Computed values

Task: estimate the revPBE result for NbReP2 (Pmm2, No. 25).
Answer: mean atomic volume 15.2 Å³ per atom

Q: What does SevenNet-0 (machine-learned potential) give for Fe4MnPtPd2 (Pmmm, No. 47) (2/2 SL)?
A: The E_f is -0.08 eV per atom.

Task: estimate the DFT (PBE) result for Ta2CN (P-6m2) (4 + 4 superlattice).
Answer: N(E) within ~0.4 eV of EF 0.474 states/eV per atom

Task: estimate the DFT-LDA result for a nanosheet of InPN2 (bilayer, parallel stacking, N over In).
Answer: N(E) within ~0.2 eV of EF 0.230 states/eV per atom and binding energy per unit area between the two layers 0.154 J/m²

Task: estimate the DFT (PBEsol) result for Cu2OSe (C2, No. 5).
Answer: E_f -0.30 eV per atom

Task: estimate the PET-OMat-S (machine-learned potential) result for CdHgZn2Se4 (P3m1, No. 156) (1/1 SL).
Answer: bulk modulus 48 GPa

Task: estimate the HSEsol result for a nanosheet of MoSTe (untwisted bilayer, S facing a hollow of the other layer) (remark: doubtful).
Answer: electron affinity (EA) 3.27 eV

Q: What does PBEsol+D3(BJ) give for a nanosheet of Al2TeSe?
A: The calculated electronic band gap is 1.48 eV.

Q: What does DFT (PBE) give for Ga6As4BiSb (Pmn21, No. 31) (2/2 SL)?
A: The mean atomic volume is 26.3 Å³ per atom.

Q: What does HSE06 hybrid DFT give for a nanosheet of BN (parallel-stacked bilayer, N on top of N) (remark: doubtful: the step to a band edge, which was taken from another method's bands, may not hold here)?
A: The calculated minimum vertical band gap is 5.450 eV.

Task: estimate the DFT (PBE) result for PtCd2Zn (Pmm2).
Answer: mean atomic volume 17.9 Å³ per atom

Task: estimate the DFT (PBEsol) result for SnGeSi6 (P3m1, No. 156) (2/2 SL).
Answer: N(E) within ~0.4 eV of EF 0.116 states/eV per atom